Within HSE06, Co6 Mo7 (R-3m) ([1-100] axis strained uniaxially by +4.5%) is found to have an average volume per atom of 13 Å³/atom.
S1 Se1 Te1 Zn3 (Imm2) was studied in Stillinger-Weber (force field), where its average volume per atom equals 24 Å³/atom.
Ge1 In1 Pt6 (Fmmm) was studied in r²SCAN, where its average volume per atom equals 16 Å³/atom.
Ta2Fe3Ni (R-3m) (spins parallel) was studied in PBEsol, where its average volume per atom equals 12 Å³/atom.
Ir6 Pt1 (C2/m) was studied in HSE06, where its average volume per atom equals 14 Å³/atom.
Cs2PbF2Br4 (I4/mmm) was studied in PET-MAD-S 1.6 (machine-learned potential), where its average volume per atom equals 34 Å³/atom.
Within PET-MAD-S 1.6 (machine-learned potential), ordered Ga0.375Al0.625As (Cm) (ordered, space group Cm, 50% unlike pairs) is found to have an average volume per atom of 23 Å³/atom.
Within PET-OMat-S (machine-learned potential), Bi1 P2 Sc3 (P63/mmc) is found to have an average volume per atom of 21 Å³/atom.
N (Immm) (at 3 GPa) was studied in HSE06+D3, where its average volume per atom equals 16 Å³/atom.
Within SevenNet-l3i5 (machine-learned potential), Cu2Zn2F7 (C2/m) is found to have an average volume per atom of 15 Å³/atom.
Ba2 Br6 Sr1 (P-62m) was studied in SevenNet-l3i5 (machine-learned potential), where its average volume per atom equals 34 Å³/atom.
Within HSE06, Cs3Cu2Cl3IBr (I-4m2) is found to have an average volume per atom of 35 Å³/atom.
Within HSE06, Au4 Cu3 Pt1 (Pmmm) is found to have an average volume per atom of 15 Å³/atom.
Within PBEsol, SrPd2GaAl (I-4m2) is found to have an average volume per atom of 20 Å³/atom.
Within PET-MAD-S 1.6 (machine-learned potential), Ge1 La1 Ru2 Si1 (I4mm) (under biaxial strain of +1.5% in the (001) plane) is found to have an average volume per atom of 19 Å³/atom.
Within PET-OMat-S (machine-learned potential), Li2 Na2 Rb3 Te4 Tl1 (Fmm2) is found to have an average volume per atom of 35 Å³/atom.